freestanding rutile-type TiO2 (P42/mnm) nanosheet with (110) faces and a thickness of 4 cation layers, (2×1) surface cell of 38 Å², 1 H2O adsorbed per side by HSE06 on r2SCAN+rVV10 geometries (remark: not checked against measurements; these methods wrongly put other TiO2 phases below rutile) => excess energy over bulk rutile (space group P42/mnm) and isolated H2O at 0 K 57.2 meV per cation
freestanding rutile-type GeO2 (P42/mnm) nanosheet with (101) faces and a thickness of 6 cation layers, (2×1) surface cell of 46 Å², 1 H2O adsorbed per side by one-shot HSE06 on r2SCAN+rVV10 orbitals and geometries (remark: not checked against measurements) => excess energy over bulk rutile (space group P42/mnm) and isolated H2O at 0 K 279.5 meV per cation